formula & symmetry & case & method & remark & isotropic hyperfine coupling constant of ¹⁷⁷Hf [MHz] & ¹⁷⁷Hf dipolar HFC A$_{dip}$ (A∥ = A$_{iso}$ + 2A_dip) [MHz] \\
\hline
o-hafnium(IV) oxide & Pca2$_{1}$ & O$_{i}$-Si$_{Hf}$ associate, charge -1, spin 1/2, about C1 symmetry, nucleus: Hf with 7 O at 2.03 to 2.21 Å, 3.42 Å from the atom with the most spin & HSE06 & this charge is never the stable one; the electron may be partly the host's own; the isotropic part lacks core polarization & -9.01 & 1.30 \\